First-principles data

monoclinic TiV2MoO10 (titanium vanadium molybdenum oxide) (P2_1) by r2SCAN+U => relative volume change on filling with lithium -0.2 %, mean lithium intercalation potential 3.35 V, energy above the convex hull of competing phases when fully loaded with lithium 42 meV/atom, number of Li atoms inserted per formula unit 1, avg. E_bind per interstitial Li atom 3.35 eV